First-principles data

Calculations on GeLi3Se2Te [P21/c, No. 14] with HSE yield a calculated band gap of 2.0 eV. Calculations on Mg6Ga2O9 [P-31m] with HSE yield a calculated least direct gap of 5.69 eV, a density of 4.37 g/cm³ and an energy above competing phases of 70 meV/atom. Calculations on Cd3TeSe2 [Imm2] with HSE yield a calculated least direct gap of 1.30 eV, a calculated band gap with spin-orbit coupling of 1.13 eV, a density of 5.56 g/cm³ and an energy above competing phases of 10 meV/atom. Calculations on Al8Au3Ga [Pm-3m, No. 221] with r²SCAN yield a formation energy of -0.4 eV per atom. With HSE, we obtain for LiCdBO3 [P-6] a calculated least direct gap of 4.20 eV. With r2SCAN+U, we obtain for manganese dioxide [I4/m, No. 87] a magnetic moment of 0.0 μB per atom. With r2SCAN+rVV10, we obtain for the (001) surface of Ga2SnBi2 [I4/mmm] a surface energy of 0.4 J/m². With r2SCAN with independent particles and HSE06's gap, we obtain for Y4HfNb2O12 [C2/m] (gap: HSE06, wavelength: 589, thickness: 500) an absorption coefficient at 589 nm of 0.00 per μm, a limiting solar efficiency of a film 500 nm thick of 3.1 % and an electronic permittivity by independent particles of 4.51. With the study of doping limits (r2SCAN+rVV10, against HSE06's band edges), we obtain for BCsGe4Se10 [I-4, No. 82] a p-type doping limit above the valence-band top of 1.44 eV, a n-type doping limit below the conduction-band bottom of 1.06 eV and a lower doping limit of 1.06 eV. Calculations on the iridium oxide (0001) surface [P-3m1, No. 164] (slab: large) with r²SCAN yield an adsorption energy of H by r2SCAN of -0.77 eV. With r2SCAN+rVV10, we obtain for the S2Sc5Se6 (02-21) surface [R-3m, No. 166] a surface energy of 0.5 J/m². With r²SCAN, we obtain for the sodium aluminate (1 3 0) surface [Cm, No. 8] (remark: may be polar) a surface energy of 1.4 J/m². With r2SCAN+rVV10, we obtain for FeLi2O4 [Fd-3m, No. 227] a density of 3.38 g/cm³, an energy above competing phases of 131 meV/atom and a cohesive energy of 4.35 eV/atom. Calculations on Ga2Mg4Ni3O10 [C2, No. 5] with HSE yield a largest atomic moment of 1.71 μB, a magnetisation of 0.00 T and a lead of parallel spins over the best other order of -1.6 meV per magnetic atom. Calculations on Cu31O48Tl [R3, No. 146] with r2SCAN+U yield a bulk modulus of 198 GPa. With r²SCAN, we obtain for C5Ca3Hf5O3 [P4/mmm, No. 123] a formation energy of -1.8 eV per atom. Calculations on the CuSi3Sr3Zn2 (0 1 1) surface [Cmcm, No. 63] with r²SCAN yield a surface energy of 0.9 J/m². Calculations on the Au2Hg9Pd6Pt (0 1 0) surface [Cmmm, No. 65] with r²SCAN yield a work function of 4.6 eV. Calculations on the (0001) surface of Lu7Zr8N16 [R-3m] with GGA-PBEsol yield a work function of 6.7 eV. With HSE, we obtain for O8Sr3Ta2 [C2/c, No. 15] a volume of 15 Å³ per atom. With r²SCAN, we obtain for the (11-21) surface of PdSe [P63/mmc] a surface energy of 0.5 J/m². With r2SCAN+U, we obtain for LiFeAs2O7 [C2] a density of 4.19 g/cm³ and an energy above competing phases of -15 meV/atom. Calculations on Ag2O7V2 [C2/c, No. 15] with r2SCAN+U yield a shear modulus of 18 GPa and a Young's modulus of 48 GPa. Calculations on the (10-10) surface of Lu2ReSi3 [P63/mmc] with r²SCAN yield a surface energy of 1.1 J/m².